Within LDA, tetragonal Ta<sub>2</sub>Rh (I4/mcm) (on the lattice of Ta2Co) is found to have a theoretical band gap of 0.00 eV.
Ti4ZnInO2 (P-6m2) (-2.4% biaxial strain in the (10-10) plane) was studied in r2SCAN, where its lattice constant c equals 13.45 Å, its density equals 6.339 g/cm³, its mean distance to the nearest neighbour equals 2.261 Å, its shortest distance from Zn to its first shell of neighbours equals 2.712 Å, its longest distance from Zn to its first shell of neighbours equals 3.050 Å and its strain normal to the (10-10) plane equals 2.260 %.
monoclinic In<sub>3</sub>Al<sub>2</sub>GaP<sub>5</sub>Bi (Cm) was studied in PBEsol, where its energy of formation equals -0.22 eV per atom.
Within PBEsol, HfTa2Zr3N6 (P-6m2) is found to have a lowest optical phonon at the zone centre (negative if imaginary) of 64.27 cm⁻¹, a resistivity from phonons at 300 K (in the basal plane) of 62.74 μΩ cm, an electron-phonon coupling constant λ of 0.482 and an electrons' mean free path at 300 K of 4.550 nm.
Within GAM, wurtzite GaN (P63mc) (+3% biaxial strain in the (10-10) plane) is found to have an energy relative to the unstrained cell of 21.18 meV/atom and a mean in-plane stress, positive in tension of 9.156 GPa.
orthorhombic MgB<sub>2</sub>O<sub>4</sub> (Cccm) was studied in B3LYP (remark: without LO-TO splitting), where its top optical phonon equals 1267 cm⁻¹.
orthorhombic Hf<sub>3</sub>ZrAu<sub>4</sub>Al<sub>4</sub> (Imm2) was studied in r2SCAN, where its volume equals 18.1 Å³ per atom.
Within r2SCAN, orthorhombic AgCu<sub>2</sub>PS<sub>4</sub> (Pmn2<sub>1</sub>) (+1.6% uniaxial strain along [010]) is found to have a theoretical smallest direct gap of 1.628 eV.